Calculated properties

## w-AlN, Al-site Ca neighboring Al-site Y, charge +1, spin 1, about Cs symmetry, nucleus: Al with 4 N at 1.86 to 1.90 Å, 1.9 Å from the atom with the most spin, mean of 2 alike
PBEsol on HSE06 geometries results
remark: the isotropic part lacks core polarization
²⁷Al isotropic hyperfine coupling constant: -9.17 MHz
axial part b of the aluminum-27 hyperfine interaction (A∥ = A_iso + 2b): 0.26 MHz